crystal, space group, case, functional, remark, result
amorphous Y2O3, -, "one N2 molecule, at one cell's lowest site, centred 2.06 Å from the nearest atom of the undisturbed glass, closest contact N to O 2.49 Å", rev-vdW-DF2 on r²SCAN+rVV10 geometries, not checked against measurements; a learned potential made the glass; bonds of the glass change, "insertion energy (from the gas phase, negative when bound) 1.07 eV"
Al3Sc, Pm-3m, substitutional Zr on the Sc site, RPBE on r²SCAN geometries, not checked against measurements, "defect formation energy of dissolved Zr, chemical potentials fixed by bulk Zr and bulk Sc -0.15 eV"
"amorphous SiO2 of ordinary density, built by bond switching", -, "one NO molecule, at one cell's lowest site, centred 3.14 Å from the nearest atom of the undisturbed glass, closest contact N to O 3.05 Å", rev-vdW-DF2 on r²SCAN+rVV10 geometries, not checked against measurements; the glass is a bond-switching model; the search can miss sites where the gas takes an electron or reacts, "insertion energy (from the gas phase, negative when bound) -0.32 eV"
an extra La atom in amorphous SrTiO3, -, "charge +3, Fermi level at mid-gap, mean over cells' lowest sites", PBEsol on r²SCAN geometries, not checked against measurements; a learned potential made the glass, solution energy with bulk lanthanum as the reference state -5.09 eV; solution energy relative to a free lanthanum atom -9.83 eV
an extra Mo atom in amorphous Ga2O3, -, "charge +5, Fermi level at mid-gap, mean over cells' lowest sites", HSE06 on r²SCAN geometries, not checked against measurements; a learned potential made the glass; charge or spin leaves the guest in some cells; an electronic state is unsure; this method may prefer other sites, solution energy relative to a free molybdenum atom -8.75 eV
Ir_i in amorphous Ga2O3, -, "-1 charge state, Fermi level at the middle of the gap, averaged over supercells using the most stable site in each", HSE06 on r²SCAN geometries, not checked against measurements; a learned potential made the glass; charge or spin leaves the guest in some cells; an electronic state is unsure, solution energy relative to a free iridium atom -1.75 eV
glassy InGaZnO4, -, "one Ar atom, most favorable site in one cell, center to nearest glass atom 2.09 Å before insertion, shortest contact after insertion 2.49 Å for Ar–Zn", rev-vdW-DF2 on r²SCAN+rVV10 geometries, not checked against measurements; a learned potential made the glass; bonds of the glass change, "insertion energy (from the gas phase, negative when bound) 1.51 eV"
IrSi, Pnma, "substitutional Nb on the Si site, rich limits from the elemental reference phases or the onset of spontaneous vacancy formation, neglecting secondary compound phases", optB86b-vdW on r²SCAN geometries, not checked against measurements, heat of solution of bulk niobium at the Ir-rich limit 0.03 eV; heat of solution of bulk niobium at the Si-rich limit 1.33 eV
Mo2C, Pbcn, substitutional Na on the Mo site, RPBE on r²SCAN geometries, not checked against measurements, "defect formation energy of dissolved Na, chemical potentials fixed by bulk Na and bulk Mo 2.68 eV"
V2N, P-31m, Sn interstitial, PBEsol on r²SCAN geometries, not checked against measurements, E_sol(Sn) vs. bulk Sn 7.35 eV
HfC, Fm-3m, "B bound to the C vacancy, vacancy creation plus B insertion beside 6 Hf, B2H6 dissociating to supply B and give off H2, removed C at the pure element's chemical potential", r²SCAN+rVV10 on rescaled r²SCAN geometries, not checked against measurements, solution energy without ZPE correction 1.52 eV; energy of solution corrected for zero-point vibrations using r2SCAN frequencies 1.19 eV
MoC, P-6m2, "substitutional Ag on the C site, rich limits from the elemental reference phases or the onset of spontaneous vacancy formation, neglecting secondary compound phases", optB86b-vdW on r²SCAN geometries, not checked against measurements, heat of solution of bulk silver at the Mo-rich limit 8.23 eV; heat of solution of bulk silver at the C-rich limit 8.68 eV
HfB2, P6/mmm, "H bound to the B vacancy, H coordination: 1 B, incl. E_f(V_B) vs. elemental B, H source: H2 gas", RPBE on rescaled r²SCAN geometries, not checked against measurements, solution energy without ZPE correction 2.64 eV; energy of solution corrected for zero-point vibrations using r2SCAN frequencies 2.69 eV
Ni3Si, Pm-3m, "substitutional Cr on the Si site, rich limits from the elemental reference phases or the onset of spontaneous vacancy formation, neglecting secondary compound phases", optB86b-vdW on r²SCAN geometries, not checked against measurements, heat of solution of bulk chromium at the Ni-rich limit 0.32 eV; heat of solution of bulk chromium at the Si-rich limit 2.12 eV
Ti2N, P42/mnm, "substitutional La on the Ti site, rich limits from the elemental reference phases or the onset of spontaneous vacancy formation, neglecting secondary compound phases", optB86b-vdW on r²SCAN geometries, not checked against measurements, heat of solution of bulk lanthanum at the Ti-rich limit 4.12 eV; heat of solution of bulk lanthanum at the N-rich limit 1.94 eV
glassy MgAl2O4, -, "one Ar atom, most favorable site in one cell, center to nearest glass atom 2.15 Å before insertion, shortest contact after insertion 2.59 Å for Ar–O", r²SCAN+rVV10, not checked against measurements; a learned potential made the glass; bonds of the glass change, "insertion energy (from the gas phase, negative when bound) 1.97 eV; zero-point energy (ZPE) contribution to the energy of solution 0.04 eV"
Mo_i in amorphous Zr2Al2O7, -, "+3 charge state, Fermi level at the middle of the gap, averaged over supercells using the most stable site in each", r²SCAN+rVV10 on r²SCAN geometries, not checked against measurements; a learned potential made the glass, solution energy with bulk molybdenum as the reference state 0.38 eV
AuAl2, Fm-3m, substitutional Li on the Al site, optB86b-vdW on r²SCAN geometries, not checked against measurements, "defect formation energy of dissolved Li, chemical potentials fixed by bulk Li and bulk Al 0.06 eV"
TaN, P-62m, "S interstitial, energetically most favorable site, gaseous S2 as the S reservoir", RPBE on rescaled r²SCAN geometries, "not checked against measurements; the small cell strains the interstitial, raising its energy", solution energy without ZPE correction 3.94 eV; energy of solution corrected for zero-point vibrations using r2SCAN frequencies 4.01 eV
Ni_i in amorphous HfAl2O5, -, "-1 charge state, Fermi level at the middle of the gap, averaged over supercells using the most stable site in each", PBEsol on r²SCAN geometries, not checked against measurements; a learned potential made the glass; the glass settled further in some cells, solution energy with bulk nickel as the reference state 3.36 eV; solution energy relative to a free nickel atom -2.10 eV
W, Pm-3n, "substitutional Y, lowest-energy inequivalent site", DFT-r2SCAN, not checked against measurements, E_sol(Y) vs. bulk Y 2.55 eV
Rh_i in amorphous W39Si23N38, -, "starting positions at the largest voids, after relaxation, mean over sites", DFT-r2SCAN, "not checked against measurements; a learned potential made the glass; an estimate, as the glass settled further at some sites; the glass settled further at some sites", solution energy with bulk rhodium as the reference state -0.12 eV
Ti, P63/mmc, Na on Ti's site, PBEsol on r²SCAN geometries, not checked against measurements, E_sol(Na) vs. bulk Na 2.42 eV
an extra Ru atom in amorphous CaMgSi2O6, -, "charge +2, Fermi level at mid-gap, mean over cells' lowest sites", PBEsol on r²SCAN geometries, not checked against measurements; a learned potential made the glass, solution energy with bulk ruthenium as the reference state 3.56 eV; solution energy relative to a free ruthenium atom -4.21 eV